Calculated properties

Si-I, C interstitial paired with substitutional Sn, charge -1, spin 1/2, about Cs symmetry, nucleus: Si with 1 C at 1.76 Å and 2 Si at 2.29 Å, with the most spin / PBEsol on HSE06 geometries (remark: probably depends on the cell's size; the isotropic part lacks core polarization) / ²⁹Si isotropic hyperfine coupling constant -88.7 MHz / A_dip(²⁹Si) (A∥ = A_iso + 2A_dip) -23.0 MHz
InP (F-43m) with Se on 6.25% of the P sites (1.2×10²¹ cm⁻³), periodic array of neutral dopants, at the undoped r2SCAN+rVV10 lattice, no spin-orbit coupling / HSE06 on r2SCAN geometries (remark: this method missed its lab check; the sampled k-points may miss some valleys) / optical gap widening in a charged cell of the undoped host with as many extra electrons and a uniform positive background 1.182 eV / m*e,opt of the undoped host at matched carrier density with jellium compensation 0.290 m_0 / unscreened Drude plasma energy with the dopants replaced by jellium at the same free-electron density 2.41 eV
gaseous PtH2, name: platinum dihydride / ωB97M-V without VV10//ωB97X-D3(BJ) / molecular dipole moment 1.78 D
amorphous In-Ga-Zn oxide (In:Ga:Zn = 2:1:1), H atom (neighbours Zn at 1.64 Å (which has 2 O), In at 1.89 Å (5 O); nearest O at 2.50 and 2.60 Å; H at 2.25 Å) at an O vacancy holding two H (charge 0; as two H on metals; the missing O was bonded to 1 In, 1 Ga and 1 Zn; nearest metals Zn at 1.5 Å, Ga at 2.0 Å, In at 2.2 Å, Ga at 2.8 Å and Zn at 3.7 Å) / LAK on r2SCAN geometries (remark: such values missed their lab check, which had only other elements; a learned potential made the glass) / quadrupolar coupling C_Q(²H) 0.048 MHz / quadrupole asymmetry parameter η 0.71